Simulation summary

Compound & Symmetry & Case & Theory & Remark & Surface formation energy [J m⁻²] \\
\hline
TiSi$_{39}$C$_{40}$ & Pm & (100)-oriented surface & DFT (r2SCAN) & may be polar & 3.28 \\
Cs$_{2}$Se$_{2}$S & Pmn2$_{1}$ & (001)-oriented surface & DFT (r2SCAN) & may be polar & 0.27 \\
GaOs$_{2}$Sc & Fm$\bar{3}$m & (311)-oriented surface & DFT (r2SCAN) & - & 1.15 \\
TiBaTeO$_{6}$ & Pmc2$_{1}$ & (010)-oriented surface & r2SCAN+rVV10 & - & 1.00 \\
LiNbGa2 & P4/mmm & (100) surface & DFT (r2SCAN) & - & 1.39 \\
RbKPt & Pnma & (112) surface & r2SCAN+rVV10 & - & 0.41 \\
hexagonal Y$_{3}$Si$_{5}$ & - & (21$\bar{3}$0)-oriented surface & DFT (r2SCAN) & - & 1.04 \\
Au6SnGe3Si6P12 & R3m & (41-50) surface & DFT (r2SCAN) & perhaps lowered by a distortion & 0.92 \\
Zn$_{11}$(CN$_{2}$)$_{10}$(OH)F & Imm2 & (110)-oriented surface & r2SCAN+rVV10 & may be polar & 0.77 \\
CdAs$_{2}$ & Pna2$_{1}$ & (111)-oriented surface & DFT (r2SCAN) & may be polar & 0.53 \\
HfRb$_{2}$O$_{3}$ & P2$_{1}$/m & (10$\bar{1}$)-oriented surface & DFT (r2SCAN) & - & 0.24 \\
RuMg$_{2}$Y$_{2}$ & I4/mmm & (001)-oriented surface & r2SCAN+rVV10 & - & 0.91 \\
Re$_{2}$WHfN$_{6}$ & C222$_{1}$ & (113)-oriented surface & DFT (r2SCAN) & may be polar & 2.41 \\
AlInY & P6$_{3}$/mmc & (0001)-oriented surface & DFT (r2SCAN) & - & 1.16 \\
BeSiP$_{2}$ & P$\bar{4}$m2 & (211)-oriented surface & DFT (r2SCAN) & - & 1.37 \\
Al$_{3}$Zr$_{5}$C & P6$_{3}$/mcm & (10$\bar{1}$1)-oriented surface & DFT (r2SCAN) & - & 1.96 \\
post-perovskite PtCaO$_{3}$ & - & (001)-oriented surface & DFT (r2SCAN) & - & 1.74 \\
Y$_{3}$LaBaSi$_{3}$O$_{13}$ & P2$_{1}$ & (010)-oriented surface & DFT (r2SCAN) & may be polar & 0.94 \\
Cu2O3 & Fdd2 & (111) surface & r2SCAN+U & - & 0.91 \\
Ga4Si3P3N13 & P-43n & (111) surface & DFT (r2SCAN) & may be polar & 2.25 \\
BaThTe3 & Pnma & (100) surface & DFT (r2SCAN) & - & 0.31 \\
Ge$_{5}$P$_{12}$Se$_{5}$ & P2$_{1}$/m & (10$\bar{1}$)-oriented surface & r2SCAN+rVV10 & may be polar & 0.21 \\
Zn$_{3}$CdSb$_{8}$ & P2$_{1}$ & (103)-oriented surface & r2SCAN+rVV10 & perhaps lowered by a distortion & 0.53 \\
Cu5Si3 & P63/mcm & (11-21) surface & DFT (r2SCAN) & perhaps lowered by a distortion & 0.45 \\
Na3CuSn2Ge2 & Pmmn & (210) surface & DFT (r2SCAN) & - & 0.32 \\
ZnCu$_{6}$Ge$_{2}$ & P$\bar{6}$2m & (10$\bar{1}$0)-oriented surface & DFT (r2SCAN) & - & 0.98 \\
Na$_{8}$InGa$_{17}$N$_{42}$ & Pm & (001)-oriented surface & DFT (r2SCAN) & - & 0.19 \\
PbCs$_{2}$Ge & P$\bar{4}$2c & (102)-oriented surface & DFT (r2SCAN) & perhaps lowered by a distortion & 0.21 \\
GaCuSi$_{2}$P$_{4}$ & I$\bar{4}$ & (110)-oriented surface & DFT (r2SCAN) & - & 1.32 \\
Cd2B9N9 & P2/m & (001) surface & DFT (r2SCAN) & - & 0.06 \\
Cu2ZnSiTeS3 & Cm & (110) surface & DFT (r2SCAN) & - & 0.44 \\
InCd & P4/mmm & (100)-oriented surface & r2SCAN+rVV10 & - & 0.57 \\